transition-state theory on optB88-vdW//r²SCAN+rVV10 gives the reaction O-H* + Y(MeCp)3 → O-Y(MeCp)2* + MeCpH (Y(MeCp)3 = tris(methylcyclopentadienyl)yttrium) at a full inhibitor layer of (dimethylamino)trimethylsilane (bound by SiMe3(NMe2) + H* → SiC3H9* + C2H7N; 2.8 per nm²), less one molecule per cell, on amorphous SiO2 surface with an OH density of 4.1 nm⁻² (1.45 nm² cell, gas at 10 Pa) (remark: not checked against measurements; one patch of a glass that a learned potential made; the slab has a lower form; with estimated vibrations) an Arrhenius activation energy of the reaction from the adsorbed state at 250 °C of 0.74 eV, a common logarithm of the forward reaction rate coefficient (per second, from the adsorbed state) at 250 °C of 4.0, a log kb (base 10, backward reaction, s⁻¹) at 250 °C of 5.5 and a log10 of the reaction probability at 250 °C of -3.1. transition-state theory on r²SCAN+rVV10 gives the reaction [C4H9S]* + Hf(MeCp)2Me2 → Me* + [C4H9S]Hf(MeCp)2Me (Hf(MeCp)2Me2 = dimethylbis(methylcyclopentadienyl)hafnium) at a full inhibitor layer of butanethiol (bound by BuSH → C4H9S* + ½ H2; 5.7 per nm²) on bare Ru(0001) surface (1.57 nm² cell, gas at 10 Pa) (remark: not checked against measurements; a structure isn't fully relaxed; an inhibitor lifts off the surface, over an unknown barrier; from a constrained structure, not a true saddle; with estimated vibrations) an Arrhenius activation energy of the reaction from the adsorbed state at 250 °C of 3.59 eV, a log10 A (s⁻¹), reaction from the adsorbed state, 250 °C of 11.2, a common logarithm of the forward reaction rate coefficient (per second, from the adsorbed state) at 250 °C of -23.4 and a log10 of the reaction probability at 250 °C of -37.1.